First-principles data

According to r2SCAN shifted to the HSE06 gap, Sr2MoO5 (space group P1) has an onset of direct absorption at 1 per μm of 3.40 eV, a calculated onset above band gap of 0.20 eV, an onset of direct absorption at 10 per μm of 5.52 eV, a direct absorption at 589 nm of 0.00 per μm and an efficiency of an ideal solar cell 0.5 μm thick by direct absorption of 1.7 %. At the r2SCAN shifted to the HSE06 gap level, AlGdH6 (space group R-3m, rhombohedral) shows an onset of direct absorption at 1 per μm of 3.50 eV, a calculated onset above band gap of 0.33 eV, an onset of direct absorption at 10 per μm of 3.63 eV, a direct absorption at 589 nm of 0.00 per μm and an efficiency of an ideal solar cell 0.5 μm thick by direct absorption of 1.3 %. At the r2SCAN+U shifted to the HSE06 gap level, Al2MnCoBa2F14 (space group C2/c, monoclinic) shows an onset of direct absorption at 1 per μm of 5.53 eV, a calculated onset above band gap of 0.32 eV, an onset of direct absorption at 10 per μm of 9.15 eV, a direct absorption at 589 nm of 0.00 per μm and an efficiency of an ideal solar cell 0.5 μm thick by direct absorption of 0.0 %. According to r2SCAN+rVV10 shifted to the HSE06 gap, HgFr2Cl4 (space group I4/mmm, tetragonal) has an onset of direct absorption at 1 per μm of 3.86 eV, a calculated onset above band gap of 1.29 eV, an onset of direct absorption at 10 per μm of 4.02 eV, a direct absorption at 589 nm of 0.00 per μm and an efficiency of an ideal solar cell 0.5 μm thick by direct absorption of 0.1 %.